| Formula | Symmetry | Theory | Remark | ΔH_f [eV per atom] |
|---|---|---|---|---|
| hexagonal trilithium antimonide | - | PBE | - | -0.64 |
| ScBiMn2O6 | R3 | PBEsol | doubtful: it includes the strain energy of another functional's geometry | -2.06 |
| Sr3Ir2MnO9 | P63mc | PBE+U | - | -2.14 |
| MnVS4 | P-6m2, no. 187 | LDA | doubtful: it includes the strain energy of another functional's geometry | -0.92 |